| Formula | Symmetry | Functional | Calculated bandgap energy [eV] |
|---|---|---|---|
| sodium orthoborate | P-1, triclinic | r²SCAN | 3.76 |
| CdGaAlS4 | P3m1 | HSEsol | 1.76 |
| Ni6GeS2 | I4mm, tetragonal | r²SCAN | 0.00 |
| Ge3N4 | C2/m | HSE06 | 2.72 |
| Sn4SrBaAs4 | P-3m1, trigonal | HSE06 | 0.22 |
| LuPbRbF6 | P-6, hexagonal | HSE06 | 6.13 |
| Cd2LaCsS4 | R-3m, rhombohedral | HSE06 | 2.85 |
| HgP2 | Pna21, orthorhombic | HSE06 | 1.98 |
| HfEuO3 | Imma, orthorhombic | r²SCAN+rVV10 | 0.28 |
| AcSiO2N | P21, monoclinic | HSE06 | 4.68 |
| half-Heusler BiPdLu | F-43m, cubic | r²SCAN+rVV10 | 0.00 |
| MnGeF6 | R-3 | r²SCAN | 3.26 |